[PBEsol] BaSr3Cd2Sb4 (Cm): hole mass (harmonic mean over directions) = 0.203 m_e, shear modulus (Hill average) = 18.58 GPa, Young's modulus (Hill average) = 47.25 GPa, highest zone-centre vibration of the computed cell = 149.3 cm⁻¹, energy of mixing from Ba2CdSb2 and Sr2CdSb2 in the Cmc21 structure = 14.94 meV/atom, Poisson's ratio (Hill average) = 0.272
[AM05] RbKPdBr2Cl2 (P2/m): bulk modulus = 12 GPa
[r2SCAN] tetragonal La₂Pd₂PBiO₂ (No. 99), pressure: 5 GPa: lowest optical phonon at the zone centre (negative if imaginary) = 51.70 cm⁻¹
[EAM (force field)] TiAu3 (P4/mmm) (remark: without LO-TO splitting): highest zone-center phonon frequency = 200 cm-1